Within AM05, MnCo4Tl2In [Pmmm] (remark: doubtful: it includes the strain energy of another functional's geometry) is found to have a formation energy of 0.4 eV/atom. LaZnSi [Imma] was studied in MACE-MPA-0 (machine-learned potential), where its formation energy equals -0.6 eV/atom.